Simulation summary

Crystal & Space group & System & Theory & Remark & Result \\
\hline
one N atom replacing one O atom in a-InGaZnO$_{4}$ at a reduced density of 5.53 g/cm³ & - & at an O site originally bonded to Zn at 1.98 Å, In at 2.15 Å, In at 2.40 Å, In at 2.40 Å & r²SCAN & a learned potential made the glass; not checked against measurements, and a related check on crystals missed; one site in one model & O-vacancy filling reaction energy vs. ½N$_{2}$ (q$_{empty}$ = 0, q$_{filled}$ = -1, E$_{F}$ at CBM, favorable below zero) 1.30 eV; O-vacancy filling reaction energy vs. ½N$_{2}$ (q$_{empty}$ = +2, q$_{filled}$ = -1, E$_{F}$ at CBM, favorable below zero) 1.98 eV \\
single Rh atom adsorbed on unsupported monolayer h-BN with an O-substituted B vacancy (3 rim sites occupied by O) & - & - & HSE06+rVV10 on r²SCAN+rVV10 geometries & the same calculation in r2SCAN+rVV10 missed its lab check & binding strength at the deepest site, measured from the isolated atom (positive if bound) 0.98 eV; relative energy of the permeation transition state (reference: isolated atom) 0.97 eV; energy relative to an adatom on the pristine sheet at its deepest site -0.03 eV; energy difference between the penetration transition state and an adatom on the pristine sheet, positive if the transition state is higher 1.93 eV \\
ruthenium aluminide & Pm$\bar{3}$m & in compression along [110], other stresses relaxed & GGA-PBEsol & not checked against measurements; in r2SCAN an instability sets in before the peak & ideal compressive strength σ$_{c}$ (first local maximum in true stress) 36.4 GPa; nominal compressive strain at the stress maximum 14 % \\
β-phase Si$_{3}$N$_{4}$(0001) with 6.0 NH$_{2}$ and 6.0 NH per square nanometre and CO adsorbed on it & - & coverage 0.67 per nm², reacted: CH2NO (with NH2 from the surface, on Si) & r²SCAN+rVV10 & not checked against measurements; other products may be lower & reactive adsorption energy E$_{ads}$ vs. gas-phase adsorbate (more negative = stronger binding) -0.26 eV \\
monoclinic ZrO2 & P21/c & vacancy of Zr, net spin 0 μB at charge -2 and 1 μB at charge -3, in a metastable form at charge -2 & r²SCAN & one charge is never the lowest (negative U); one vibration describes it poorly; from an extrapolated curve; such barriers missed their lab check, and real ones can be far lower & classical electron capture barrier at charge -2 from the configuration coordinate diagram 0.03 eV; E$_{b}$ (Marcus), electron capture, q = -2 0.00 eV \\
wurtzite GaN with 8.33% Mg and 8.33% Ti on the cation sublattice & - & (0001) film at -2% biaxial strain, one quasi-random Ga40Mg4Ti4N48 cell, single domain & r²SCAN+rVV10 & not checked against measurements & piezoelectric modulus e$_{33}$ 0.67 C/m2; piezoelectric modulus e$_{31}$ -0.61 C/m2; piezoelectric modulus e$_{15}$ -0.38 C/m2; clamped-film piezoelectric coefficient e$_{31}$,f -0.81 C/m2 \\
reaction SiCl3N(CH3)2* → SiCl2N(CH3)2* + Cl* on Si-terminated ZrSi2(021) (axes c < a < b) & - & - & harmonic transition-state theory on RPBE//rev-vdW-DF2 & the reactant is unbound in this method, so this means little & log10 of the forward rate coefficient in s⁻¹ at 200 °C 3.3; log10 of the forward rate coefficient in s⁻¹ at 300 °C 4.9; log10 of the forward rate coefficient in s⁻¹ at 400 °C 6.0 \\
cubic yttria & Ia$\bar{3}$ & substitutional Al impurity at the Y site ($\mathrm{Al_{Y}}$), in its lowest form at each charge & HSE & the supercell may bias an open shell's anisotropy; unreliable, as a carrier is only weakly bound; not checked against measurements & minimum dE_f/dε over defect orientations for biaxial tensile strain in the (001) plane, q = -1, E$_{F}$ at the VBM 73 meV/%; max. slope of formation energy vs. (001) biaxial tensile strain across orientational variants of the defect, q = -1, E$_{F}$ = VBM 104 meV/%; strain derivative of the defect formation energy for uniaxial stress along [110] (tensile strain positive), charge state -1, E$_{F}$ at the VBM, minimum over defect orientations -1 meV/%; formation energy change per unit tensile strain under [110] uniaxial stress, highest value over orientations, q = -1, E$_{F}$ at the valence band maximum 59 meV/% \\
amorphous In-Ga-Zn-O (In:Ga:Zn = 3:2:1) & - & O atom (bonded to 4 In at 2.23 to 2.33 Å), defect-free, quenched sample 1 & r²SCAN & such values missed their lab check; a learned potential made the glass & ¹⁷O quadrupole coupling C_Q (eQV_zz/h) -1.82 MHz; asymmetry parameter η of the electric field gradient tensor 0.67 \\
gas-phase reaction Ti(C5Me5)Et3 → Ti(C5Me5)HEt2 + C2H4 & - & - & r²SCAN-D4//PBE0-D3(BJ) & not checked against measurements & reaction enthalpy change, ΔH$_{rxn}$ (298 K) 107.2 kJ mol⁻¹ \\
W at the Σ7 (0001) twist grain boundary in hcp Ru & - & substituting for Ru, 0.75 solute atoms per nm² & r²SCAN & - & min. W-Ru interatomic distance, d$_{min}$ 2.66 Å; Bader charge of the W solute 0.85 e; solute-induced expansion normal to the boundary (relative to the clean boundary) 0.01 Å \\
wurtzite Al0.83Sc0.17N with In on 4.17% of the cation sites & - & stress-free, one quasi-random Al38Sc8In2N48 cell, lowest unconstrained path found for polarization reversal in 48 formula units & GGA-PBEsol & not checked against measurements & switching barrier E$_{b}$ 75.6 meV per formula unit \\
gas-phase ion-pair formation e⁻ + InF3(PMe3) → InF2(PMe3)⁺ + F⁻ + e⁻ & - & - & r²SCAN-D4//ωB97X-D3(BJ) & not checked against measurements & thermodynamic threshold energy at 0 K 8.11 eV \\
wurtzite GaN with Lu on 16.7% of the cation sites & - & (0001) film at +2% biaxial strain, one quasi-random Ga40Lu8N48 cell, uniform polarization reversal through the layered hexagonal structure & r²SCAN+rVV10 & - & cell volume per cation at the saddle point 23.28 Å^3; lattice parameter ratio c/a of the transition-state structure 1.455; calculated E$_{gap}$ (at the transition state) 1.80 eV \\
wurtzite Al$_{0.75}$Sc$_{0.25}$N in which Hf replaces 4.17% of the cations and C replaces 4.17% of the anions & - & stress-free, one quasi-random Al34Sc12Hf2C2N46 cell, single domain & HSE & not checked against measurements & piezoelectric modulus e$_{33}$ 2.55 C/m2; piezoelectric modulus e$_{31}$ -0.76 C/m2; piezoelectric modulus e$_{15}$ -0.22 C/m2; clamped-film piezoelectric coefficient e$_{31}$,f -2.24 C/m2 \\
dissociation of SiFClI into SiClI and F in the gas phase & - & - & ωB97M-V//ωB97X-D3(BJ) & not checked against measurements & 0 K bond dissociation energy 4.55 eV \\